Ge (Fd-3m) doped with 1.56 at.% substitutional Mn (6.8×10²⁰ cm⁻³), periodically repeated neutral dopants, lattice constants fixed at the undoped r2SCAN values, no SOC, L-point conduction band edge by LAK on r2SCAN geometries (remark: not checked against measurements; its carriers are neither clearly free nor bound) → shift of the conduction band edge on doping (aligned at the host's cores) 0.077 eV, spectral weight kept by the conduction band edge 90 %, share of the conduction band edge on Mn 0.6 %, spin splitting of the conduction band edge (minority minus majority) -0.028 eV
gaseous TeH(NHMe), name: hydrido(methylamido)tellurium by binary-encounter-Bethe (BEB) theory on G0W0 levels//ωB97X-D3(BJ) (remark: not checked against measurements) → electron-impact ionization rate coefficient (Maxwellian electrons, kT = 2 eV) 7.5e-16 m³/s, electron-impact ionization rate coefficient (Maxwellian electrons, kT = 3 eV) 4.6e-15 m³/s, electron-impact ionization rate coefficient (Maxwellian electrons, kT = 5 eV) 2.3e-14 m³/s, electron-impact ionization rate coefficient (Maxwellian electrons, kT = 10 eV) 9.9e-14 m³/s
InGaZnO4 in #10, Ga-site Rh, Ga and Zn ordered in rows, charge 0, spin 1, about Cs symmetry, nucleus: Zn with 4 O at 1.97 to 1.99 Å, 3.36 Å from the atom with the most spin, mean of 2 alike by r2SCAN on HSE06 geometries (remark: the isotropic part lacks core polarization) → isotropic ⁶⁷Zn hyperfine coupling a 2.67 MHz, axial ⁶⁷Zn hyperfine coupling b (A∥ = a + 2b) 0.67 MHz
AlN in #186, cleavage through a sheet of Si on Al sites in the (10-10) plane, wurtzite phase, Si areal density 1.62 nm⁻², i.e. 1 per 4 in-plane primitive cells, no net charge, cleavage between atomic layers separated by 1.79 Å, mixed Al/N termination on each side by r2SCAN → rigid separation energy (at a rigid opening of 2.2 Å) 4.888 J/m², rigid separation energy (rigidly separated, far apart) 5.254 J/m²